DFT results

Within ωB97M-V//PBE0-D3(BJ), the gas-phase reaction SeH(hmds) → SeH + hmds (hmds: bis(trimethylsilyl)amido) (remark: not checked against measurements) is found to have an enthalpy of bond dissociation at 298 K of 248.9 kJ/mol, a Δ_rG (298 K, 1 bar) of 198 kJ/mol, a Δ_rG (500 K, 1 bar) of 163 kJ/mol and a Δ_rG (700 K, 1 bar) of 129 kJ/mol.

Within RPBE on rescaled r²SCAN geometries, an isolated [110] nanowire with a diameter of 1.71 nm, made of molybdenum (Mo) in Im-3m, No. 229 (65 atoms per unit cell) is found to have a g(E_F), electronic density of states per atom at the Fermi level of 0.745 states/(eV atom).

A C atom (bonded to 3 H and S) of intact adsorbed MeSH on unpassivated silicon (100) in the p(2×2) tilted-dimer structure (surface coverage 0.85 nm⁻²) was studied in HSE06 ΔSCF on r²SCAN+rVV10 geometries (remark: not checked against measurements; at best metastable, as a reacted form is lower; less sure, as electrons probably drifted into a level that the hole pulls down), where its core-level C 1s binding-energy shift (relative to C bonded to 3 H and S in gaseous MeSH) equals -0.79 eV.

Cu in an interstitial position in zinc blende aluminum monophosphide (q = +1) was studied in DFT (PBEsol), where its direction-independent on-site spring constant k of copper equals 3.2 eV/Å².

the reaction Nb(N(CH3)2)5* → Nb(CH3NCH2)(N(CH3)2)4* + H* on Si-terminated NbSi2(10-12) was studied in optB88-vdW//rev-vdW-DF2 (remark: this method puts whole depositions too far uphill), where its reaction energy E_rxn, non-interacting separate adsorbates equals -0.70 eV.

a free-standing (111) film of 5 cation layers cut from polar orthorhombic (Pca21) Hf0.5Zr0.5O2 (polar axis c, Hf and Zr in alternate planes, with 1 × (3 O replaced by 2 N) on each face per 45 Å² cell) was studied in r²SCAN+rVV10 (remark: not checked against measurements), where its total energy of the corresponding bulk phase relative to the bulk m-phase (P21/c) equals 38.7 meV per cation, its electron potential energy in vacuum outside the positive polar surface minus that outside the negative one equals -1.29 eV and its ionisation energy change ΔIE from the bare film (bulk band-edge reference, two-face average) equals -0.75 eV.

Within r²SCAN+rVV10//rev-vdW-DF2, C2H2* → CHC* + H* on Hf/N-terminated HfN(100) (remark: the same calculation in rev-vdW-DF2 missed its lab check) is found to have an apparent activation barrier, referenced to the gas-phase reactant of -1.29 eV.

Within RPBE-D3//r²SCAN+rVV10, atomic H adsorbed on hydroxylated α-Al2O3(0001), with 15.3 bridging OH per nm² (coverage 0.73 per nm²) (remark: not checked against measurements) is found to have a ΔE_ads (negative means binding) of -0.12 eV and an adsorption energy with respect to 1/2 H2(g) of 2.17 eV.

A free-standing 0.23 nm thick (10-10) film of Ru in P63/mmc (2 atomic layers, both faces Ru-terminated and cut 0.78 Å above the next layer) was studied in RPBE on rescaled r²SCAN geometries (remark: the relaxation wasn't fully converged), where its maximum atomic magnetic moment equals 0.95 μ_B and its net magnetic moment per 2-atom cell (sum of atomic moments) equals 1.90 μ_B.

V_Si near the 4H-SiC/SiO2 interface, SiO2 on both polar faces (0.7 Å into the 4H-SiC from interface 1, the Si face, (0001), of 4H-SiC against SiO2, at a site bonded to 3 C + 1 O) was studied in TASK (remark: one site in one model; not converged with the cell's size; the same calculation in HSE06 missed its lab check), where its Hubbard U of the defect level, U_eff, with q = -3 as the middle charge state equals 0.63 eV.

Within RPBE//rev-vdW-DF2, ScI3* → ScI2* + I* on Al/Sc-terminated Al3Sc(111) (remark: this method puts whole depositions too far uphill) is found to have a reaction energy E_rxn, non-interacting separate adsorbates of 0.59 eV.

the reaction AlCpCl2* → AlCl2* + (Cp)* on Al/Co-terminated CoAl(110) was studied in RPBE//rev-vdW-DF2 (remark: may include the slab's own magnetism), where its energy barrier for the surface reaction from the adsorbed initial state equals 0.42 eV and its apparent activation barrier, referenced to the gas-phase reactant equals -0.88 eV.

Li diffusing by the vacancy mechanism in titanium(III) nitride (TiN) in Fm-3m, No. 225 (occupying the Ti lattice site, associated with a missing Ti atom) was studied in DFT (r2SCAN) (remark: not checked against measurements), where its binding energy of the solute–vacancy pair (positive values mean binding) equals -0.06 eV.

gaseous MoO2(OH)2 was studied in PBE0-D3(BJ), where its total dipole moment equals 2.44 D, its highest occupied molecular orbital eigenvalue, ε_HOMO equals -9.25 eV, its computed E_LUMO − E_HOMO equals 7.00 eV, its ZPE equals 87.0 kJ/mol, its molar entropy under standard conditions of pressure, 298 K equals 337 J/(mol K) and its harmonic wavenumber of the most intense infrared absorption equals 3900 cm⁻¹.

An In atom (bonded to 5 O; 3.54 Å from the defect) at interstitial H (charge +1; as a hydroxyl; nearest metals Ga at 2.3 Å, Zn at 2.4 Å, Zn at 2.5 Å, Ga at 2.6 Å and Zn at 3.2 Å) in a-InGaZnO4 obtained at a quenching rate of 3 K ps⁻¹ was studied in HSE06 on r²SCAN geometries (remark: such values missed their lab check, which had only other elements; a learned potential made the glass), where its ¹¹⁵In quadrupolar coupling constant C_Q equals 268 MHz.

Within transition-state theory on HSE06-D3(BJ)//r²SCAN+rVV10, the reaction N-H* + MoO2Br2 → N-MoO2Br* + HBr at a full inhibitor layer of acetic acid (bound by AcOH + NH2* → C2H3O2* + NH3; 4.3 per nm²) on amorphous Si3N4 with 4.3 NH2 and 4.3 NH per nm² (1.16 nm² cell, gas at 10 Pa) (remark: not checked against measurements; its edge-sharing tetrahedra may be unusually reactive; one patch of a glass that a learned potential made; the slab has a lower form; with estimated vibrations) is found to have an Arrhenius E_a of the reaction from the adsorbed state at 400 °C of 1.51 eV, a log10 k_fwd (k_fwd in s⁻¹, adsorbed reactant) at 400 °C of 1.9, a lg(k_rev/s⁻¹), T = 400 °C of 9.6 and a log10 of the reaction probability at 400 °C of -7.2.